DFT (PBEsol) predicts that Sn substituting for Sb in a sheet of Bi2Sb2SeTe5 (1 in 4) (remark: doubtful) has a work function of 4.98 eV.
DFT (PBE) gives a neutral tantalum vacancy defect (6-fold site) in Zr3Ta3Al2C4 (space group P-3m1) (36-atom cell, from the pure elements) (remark: doubtful: it includes the strain energy of another functional's geometry) a formation energy E_f of 7.22 eV.
DFT (PBEsol) predicts that the (010) surface of Ge2BiSbTe5 (space group Cm) (9.3 Å film) (remark: doubtful: the gap is so narrow that the bands may be crossed or inverted) has a computed bandgap of 0.09 eV.
DFT (PBE) predicts that a neutral aluminum-on-indium antisite defect (next to 4 Al, 4 In and 4 Zr) in Zr2In3Al3 (space group P-4m2) (32-atom cell) has an average displacement of first-nearest-neighbor atoms away from the defect site of -0.054 Å and a largest displacement magnitude among host-lattice atoms of 0.072 Å.
DFT (PBEsol) gives NaTi2O4 (space group Fd-3m) a heat of formation of -2.85 eV/atom.
DFT (PBE) predicts that a Zr3TiN2(010) slab (space group Amm2) (11.5 Å film) has an average nearest-neighbour interatomic distance of 2.177 Å, a distance between the top and bottom atomic planes of the slab of 10.50 Å and a minimum interatomic distance of 2.095 Å.
PET-OMat-S+D3(BJ) (machine-learned potential) predicts that a neutral selenium vacancy defect in defect chalcopyrite CdGa2Se4 (under +3% of biaxial strain in the (001) plane, 35-atom cell, from the pure elements) has a formation energy E_f of 2.43 eV.
DFT-LDA gives a WSiGe(010) slab (space group Cmmm) (4.0 Å film) a surface formation energy of 2.18 J/m^2.